| formula | symmetry | functional | D(E) averaged from about 0.4 eV below to about 0.4 eV above E$_{F}$ [states/eV per atom] | G$_{H}$ [GPa] | aggregate Young's modulus Y (VRH) [GPa] | Voigt-Reuss-Hill Poisson ratio ν$_{VRH}$ |
|---|---|---|---|---|---|---|
| NbSnPt2Se8 | P2/m | rVV10 | 0.363 | 20.39 | 52.69 | 0.292 |